formula, symmetry, system, method, remark, net moment [μB/atom]
tetragonal Ni2Fe (110), I4/mmm, t_film = 7.0 Å, GGA-PBEsol, -, 1.34
Sc6ReO12, R-3, "(10-11) surface, 11.7 Å film", vdW-DF-cx, -, 0.05
cubic CoIrTiSi (110), F-43m, t_film = 8.3 Å, HSE12s, not the ground state; doubtful, 0.04
TiMnRuAl, F-43m, "(110) surface, 4.2 Å film", MS-B86bl, doubtful, 0.67